Task: estimate the DFT-r2SCAN result for Sc2Hf2C2NCl2 (P-3m1, trigonal).
Answer: incompressibility 61 GPa

Q: What does DFT-r2SCAN give for Al4SiS8 (I-4m2, tetragonal)?
A: The incompressibility is 42 GPa.

Q: What does DFT-r2SCAN give for MgBe3Ge4S8Cl8 (Cc, monoclinic)?
A: The incompressibility is 10 GPa.

Q: What does DFT-r2SCAN give for HfZr2O3 (P-62m, hexagonal)?
A: The incompressibility is 216 GPa.